Calculated properties

## IrZn2Sb (#36)
r2SCAN+rVV10 results
E_f: -0.2 eV/atom

## MnAl3Ge (R-3m)
DFT-r2SCAN results
E_f: 0.0 eV/atom